DFT results

Compound & Space group & Case & Functional & Result \\
\hline
Nb3MoAl4 & P-1 & - & SevenNet-0 (machine-learned potential) & transverse speed of sound in a polycrystal 1.586 km/s; elastic Debye temperature 210.6 K \\
MnGa2Al6 & P-62m & - & r2SCAN meta-GGA & lattice constant a 7.114 Å; lattice constant c 3.159 Å; density 4.273 g/cm³; mean distance to the nearest neighbour 2.529 Å; shortest distance from Ga to its first shell of neighbours 2.664 Å; longest distance from Ga to its first shell of neighbours 2.777 Å \\
TaWSSe3 & P-3m1 & - & r2SCAN+D3(BJ)-ATM+SOC & density of states within about 0.4 eV of the Fermi level 0.306 states/eV per atom \\
Na3TaF8 & C2/c & +2% biaxial strain in the (100) plane, other dimensions held & HSE06 hybrid DFT & calculated band gap 7.07 eV \\
C8H5ClN4 & P-1 & +0.5% biaxial strain in the (001) plane & rVV10 & mean electron effective mass 1.86 electron masses \\
WCo2Ni & I-4m2 & - & r2SCAN meta-GGA & net magnetic moment 0.58 μB per atom \\
Zr3Bi2Sb & Cmcm & - & HSEsol & density of states within about 0.4 eV of the Fermi level 0.436 states/eV per atom \\
VMn2GaO6 & R3 & +1.6% biaxial strain in the (0001) plane, other dimensions held & r2SCAN meta-GGA & density of states within about 0.2 eV of the Fermi level 0.268 states/eV per atom; spin polarisation near the Fermi level 100 %; largest spin moment on one atom 4.173 μB; energy relative to the unstrained cell 7.129 meV/atom; mean in-plane stress, positive in tension 6.926 GPa \\